Computed values

Si(100)-(2×1), with one OH and one H on each dimer, and every OH on the same side of the row versus methylated amorphous SiO2 (a model of SiOCH), with 2.8 Si-CH3 and 1.4 OH per nm², initial uptake of bis(ethylcyclopentadienyl)ruthenium after the inhibitor (dimethylamino)trimethylsilane (100 Pa; a full layer wherever it stays), precursor at 10 Pa; transition-state theory on optB88-vdW//r2SCAN+rVV10 (no better than guessing on published processes) (remark: r2SCAN+rVV10 missed its lab check on sticking probabilities; first steps on ideal surfaces, not a film's selectivity; one patch of a glass that a learned potential made; the slab may have a lower form; this approach missed its lab check on selectivity; uptake on hydroxylated Si may be too low); log10 of the uptake rate on hydroxylated Si over that on SiOCH (150 °C): -53.7; log10 of the uptake rate on hydroxylated Si over that on SiOCH (250 °C): -44.9; log10 of the uptake rate on hydroxylated Si over that on SiOCH (350 °C): -38.8